* BrCr2O4P (space group P21/c, #14): r2SCAN+U average Cr Bader charge 1.48 e, average P Bader charge 3.89 e, average O Bader charge -1.54 e, average Br Bader charge -0.70 e
* CdTaSbO6 (space group P-31c): r2SCAN average Cd Bader charge 1.45 e, average Ta Bader charge 3.02 e, average Sb Bader charge 3.07 e, average O Bader charge -1.26 e
* IrMg2Pd (space group Fm-3m, #225): r2SCAN average Mg Bader charge 1.60 e, average Ir Bader charge -2.02 e, average Pd Bader charge -1.18 e
* La3Fe4Al2 (space group C2/m): r2SCAN average La Bader charge 1.17 e, average Fe Bader charge -1.10 e, average Al Bader charge 0.45 e
* CsIO4 (caesium periodate) (space group Pnma, #62): r2SCAN average Cs Bader charge 0.93 e, average I Bader charge 3.35 e, average O Bader charge -1.07 e
* Al7AuCa2 (space group P4mm, #99): r2SCAN average Ca Bader charge 1.38 e, average Au Bader charge -3.03 e, average Al Bader charge 0.04 e
* CeInPt2 (space group P63/mmc, #194): r2SCAN average Ce Bader charge 1.63 e, average Pt Bader charge -1.11 e, average In Bader charge 0.60 e
* Cs2F8Np (space group I4/mmm, #139): r2SCAN+U average Cs Bader charge 0.96 e, average Np Bader charge 3.21 e, average F Bader charge -0.64 e